Relaxed structures from a DFT study of these cases:
- cleavage on the (111) plane of Nb (Im-3m)
- the (111) surface of Nb (Im-3m); cut between atomic planes 0.95 Å apart

They can include metastable forms, forms that only their symmetry keeps from distorting, and reference structures, such as a clean host or a free molecule. Many lattices were held, and may come from another functional. Learned potentials proposed many of the starting structures, and made any amorphous part.

A slab (17 Nb atoms), relaxed in r2SCAN with the first 5 atoms held:
17
Lattice="4.6717 0 0 2.3358 4.0458 0 0 0 27.8" pbc="T T F"
Nb 2.336 1.349 11.972
Nb 4.672 2.697 12.925
Nb 0 0 13.879
Nb 2.336 1.349 14.832
Nb 4.672 2.697 15.786
Nb 2.336 1.349 6.635
Nb 4.672 2.697 7.296
Nb 0 0 8.11
Nb 2.336 1.349 9.198
Nb 4.672 2.697 10.083
Nb 0 0 11.042
Nb 0 0 16.716
Nb 2.336 1.349 17.675
Nb 4.672 2.697 18.559
Nb 0 0 19.647
Nb 2.336 1.349 20.461
Nb 4.672 2.697 21.123

A slab (17 Nb atoms, net moment 1 μB), relaxed in r2SCAN with the first 5 atoms held:
17
Lattice="4.6717 0 0 2.3358 4.0458 0 0 0 27.8" pbc="T T F"
Nb 2.335 1.351 11.972
Nb 4.671 2.699 12.926
Nb 4.671 0.002 13.879
Nb 2.335 1.351 14.833
Nb 4.671 2.699 15.786
Nb 2.326 1.345 6.623
Nb 4.662 2.694 7.298
Nb 6.998 4.043 8.117
Nb 2.329 1.347 9.194
Nb 4.666 2.696 10.086
Nb 4.669 0.001 11.045
Nb 0.002 0.004 16.713
Nb 2.341 1.354 17.673
Nb 4.678 2.703 18.564
Nb 0.008 0.007 19.641
Nb 2.345 1.356 20.461
Nb 4.681 2.705 21.136

A slab (34 Nb atoms, net moment 2 μB), relaxed in r2SCAN with the first 10 atoms held:
34
Lattice="4.6717 0 0 0 8.0916 0 0 0 27.8" pbc="T T F"
Nb 2.336 1.349 11.972
Nb 0 5.394 11.972
Nb 0 2.697 12.925
Nb 2.336 6.743 12.925
Nb 0 0 13.879
Nb 2.336 4.046 13.879
Nb 2.336 1.349 14.832
Nb 0 5.394 14.832
Nb 0 2.697 15.786
Nb 2.336 6.743 15.786
Nb 2.336 1.349 6.624
Nb 0 5.394 6.624
Nb 0 2.697 7.296
Nb 2.336 6.743 7.296
Nb 0 0 8.114
Nb 2.336 4.046 8.114
Nb 2.336 1.349 9.195
Nb 0 5.394 9.195
Nb 0 2.697 10.085
Nb 2.336 6.743 10.085
Nb 0 0 11.043
Nb 2.336 4.046 11.043
Nb 0 0 16.715
Nb 2.336 4.046 16.715
Nb 2.336 1.349 17.673
Nb 0 5.394 17.673
Nb 0 2.697 18.562
Nb 2.336 6.743 18.562
Nb 0 0 19.643
Nb 2.336 4.046 19.643
Nb 2.336 1.349 20.462
Nb 0 5.394 20.462
Nb 0 2.697 21.133
Nb 2.336 6.743 21.133

A slab (34 Nb atoms), relaxed in r2SCAN with the first 8 atoms held:
34
Lattice="4.6717 0 0 0 8.0916 0 0 0 28.7" pbc="T T F"
Nb 0.002 2.698 12.926
Nb 2.337 6.744 12.926
Nb 0.002 0.001 13.88
Nb 2.337 4.047 13.88
Nb 2.337 1.35 14.833
Nb 0.002 5.396 14.833
Nb 0.002 2.698 15.787
Nb 2.337 6.744 15.787
Nb 2.337 1.239 6.672
Nb 0.002 2.698 7.419
Nb 2.337 6.745 7.379
Nb 0.002 0.043 8.192
Nb 2.337 3.964 8.221
Nb 0.002 5.438 9.034
Nb 2.337 1.305 9.234
Nb 0.002 2.715 10.129
Nb 2.337 6.721 10.062
Nb 2.337 4.072 11.036
Nb 0.002 8.034 11.059
Nb 2.337 1.351 11.97
Nb 0.002 5.381 12
Nb 0.002 0.016 16.713
Nb 2.337 4.046 16.743
Nb 2.337 1.325 17.677
Nb 0.002 5.454 17.654
Nb 0.002 2.682 18.584
Nb 2.337 6.767 18.651
Nb 2.337 4.092 19.479
Nb 0.002 8.05 19.679
Nb 2.337 1.433 20.492
Nb 0.002 5.354 20.522
Nb 0.002 2.699 21.294
Nb 2.337 6.743 21.334
Nb 2.337 4.158 22.041
